Computed values

Within r2SCAN meta-GGA, Ca2Sn3O8 (C2/m) (+2% uniaxial strain along [010]) is found to have an energy relative to the unstrained cell of 3.030 meV/atom and a uniaxial stress, positive in tension of 3.474 GPa. tetragonal In₄AlAs₅ (I4̄, no. 82) was studied in DFT (PBEsol), where its lowest optical phonon at the zone centre (negative if imaginary) equals 59.49 cm⁻¹, its mean lattice thermal conductivity at 300 K equals 12.63 W/(m K), its lattice thermal conductivity across the c axis at 300 K equals 12.79 W/(m K), its lattice thermal conductivity along the c axis at 300 K equals 12.31 W/(m K) and its mean lattice thermal conductivity at 300 K with a single isotope of each element equals 12.64 W/(m K).